Simulation summary

According to PBEsol, the Zn_{In} defect in orthorhombic MgSc2In in Cmcm, No. 63 (site fraction 1/12) has a density of electronic states g(E) within roughly 0.4 eV on either side of the Fermi level of 0.806 states/eV per atom.
At the HSE06 level, monoclinic Cs2KRbTe6 in Cm, No. 8 shows an effective mass of electrons of 0.41 m_0.
At the r2SCAN+rVV10 level, monoclinic NiPSe3 (nickel phosphorus triselenide) in C2/m, No. 12 (remark: not the ground state) shows a largest on-site spin moment of 1.363 Bohr magnetons.
According to HISS, an orthorhombic Ta5W(010) slab in Cmmm, No. 65 (slab thickness = 13.8 Å) has a density of electronic states g(E) within roughly 0.2 eV on either side of the Fermi level of 0.944 states/eV per atom.
At the PBEsol+DMFT level, C substituting for N in La2NiN2 in I4/mmm (1 in 10) shows a highest long-lived on-site d-electron moment in the paramagnetic (PM) phase of 0.238 Bohr magnetons and a max. instantaneous d moment of 1.036 Bohr magnetons.
According to HSE06, a cubic TaTcIrAl(110) slab in F-43m, No. 216 (slab thickness = 13.1 Å) has a calculated band gap of 0.0 eV.
According to HSE03, the C_{O} defect in trigonal Ti6O in P-31c, No. 163 (site fraction 1/6) has a density of electronic states g(E) within roughly 0.4 eV on either side of the Fermi level of 0.502 states/eV per atom.
At the LC-ωPBE level, monoclinic Sr2Pb2S2TeSe in Pm, No. 6 (remark: doubtful: it includes the strain energy of another functional's geometry) shows a mixing energy relative to SrPbSSe and SrPbSTe in the R3m structure of 12.88 meV/atom.
At the r2SCAN level, the Ga_{Au} defect in tetragonal Rh2AuIn in P4/mmm, No. 123 (25% Ga doping) shows a density of electronic states g(E) within roughly 0.4 eV on either side of the Fermi level of 0.717 states/eV per atom.
According to r2SCAN, rhombohedral AuInO2 in R-3m, No. 166 has a volume per atom of 15 A^3/atom.
At the LDA level, the (11-20) surface of CuSnSb in P3m1 (6.1 Å film) shows a calculated band gap of 0.0 eV.
According to TM, Y4Pt4GaSn in P4/m has a density of electronic states g(E) within roughly 0.4 eV on either side of the Fermi level of 0.590 states/eV per atom.
At the BEEF-vdW level, a tetragonal ErAu4(110) slab in I4/m, No. 87 (slab thickness = 4.7 Å) shows an E_vac − E_F of 5.1 eV.
At the HSE06 level, a (010)-oriented film of VMo2 (~11 Å slab cut parallel to {110} of the cubic parent structure, with Nb occupying the outermost V sites) shows an E_vac − E_F of 4.7 eV.
At the PBEsol level, the (101) facet of tetragonal Pr2O2Te (praseodymium oxytelluride) in I4/mmm, No. 139 (slab thickness = 3.8 Å) shows an E_vac − E_F of 2.5 eV.
At the PBEsol level, a chalcopyrite copper gallium diselenide(110) slab in I-42d, No. 122 (slab thickness = 4.0 Å) shows a γ_surf of 0.4 J m-2.
At the WC level, a tetragonal LaPd4Sn2(100) slab in P42/mnm, No. 136 (slab thickness = 4.0 Å) (remark: doubtful: it includes the strain energy of another functional's geometry) shows a γ_surf of 1.5 J m-2.
According to r2SCAN+rVV10, the Ni_{Fe} defect (next to 4 Fe and 4 Ge) in D03 Fe3Ge (site fraction 1/24) has a density of electronic states g(E) within roughly 0.4 eV on either side of the Fermi level of 0.697 states/eV per atom, a spin polarization P close to the Fermi level of -44.74 %, a total magnetic moment per cell of 55.22 Bohr magnetons and a largest on-site spin moment of 2.744 Bohr magnetons.
At the r2SCAN+SOC level, a trigonal Cd3ZnS2Te2(11-20) slab in P3m1, No. 156 (slab thickness = 10.7 Å) (remark: doubtful: it includes the strain energy of another functional's geometry) shows a γ_surf of 0.3 J m-2.
At the LDA level, the Si_{Al} defect in L12 titanium trialuminide (site fraction 1/48) (remark: doubtful: it includes the strain energy of another functional's geometry) shows a ΔE_sub of 0.3 eV.
At the SCAN+rVV10 level, tetragonal BaYSe2F in P4/mmm, No. 123 shows a calculated max. energy gap near E_F of 1.967 eV and a calculated gap between the highest occupied and lowest unoccupied levels of 1.967 eV.
According to vdW-DF3-opt1, the W_{Mo} defect in orthorhombic MoPt2Si3 in Pmc21, No. 26 (site fraction 1/4) has a ΔE_sub of 0.5 eV.
According to HSE06, cubic ScHfRhCo in F-43m, No. 216 has a density of electronic states g(E) within roughly 0.4 eV on either side of the Fermi level of 0.311 states/eV per atom, a spin polarization P close to the Fermi level of 59.16 % and a largest on-site spin moment of 1.712 Bohr magnetons.
According to PBEsol+DMFT, VNi14Si in P4/mmm has a highest long-lived on-site d-electron moment in the paramagnetic (PM) phase of 0.364 Bohr magnetons and a max. instantaneous d moment of 1.887 Bohr magnetons.
At the N12 level, orthorhombic ZrTi2SiO8 in Cmmm, No. 65 shows a calculated smallest direct gap of 1.845 eV.
According to PET-MAD-S 1.6 (machine-learned potential), CdSnAsSb in I212121 has a compression modulus of 47 GPa.
At the MACE-MPA-0 (machine-learned potential) level, tetragonal Hf2AuSi2 in P4/mbm, No. 127 shows an E_f of -0.6 eV atom⁻¹.
According to HSE06, the neutral V_{O} defect (site 1 of 3) in orthorhombic BaSrGa4O8 in Imm2, No. 44 (28-atom cell, μ_i = μ_i(pure element)) (remark: doubtful: it includes the strain energy of another functional's geometry) has a ΔE_f of 4.1 eV.
According to LDA, a 2D sheet of monoclinic VPt2S3Se3 in Cm, No. 8 (layer number N = 1) (remark: doubtful: the smearing may have much effect on the result) has a magnetic moment of 0.1 μ_B/atom.
According to BLYP, the neutral Mg_{Ag} defect (site 2 of 5) in tetragonal MgAg12Sn3 in P4/mmm, No. 123 (32-atom cell, μ_i = μ_i(pure element)) (remark: doubtful: it includes the strain energy of another functional's geometry) has a ΔE_f of -0.6 eV.
According to r2SCAN, cubic Rb2CaCdF6 in Fm-3m, No. 225 has an a of 8.862 Å.
According to HSE06, the Si_{Te} defect in tetragonal Bi2O2Te (bismuth oxytelluride) in I4/mmm, No. 139 (site fraction 1/5) has an a of 4.016 Å, a lattice parameter c of 13.30 Å, a mean distance between the dopant and its 22 nearest neighbours of 3.905 Å and a relative change in volume per atom of 6.826 %.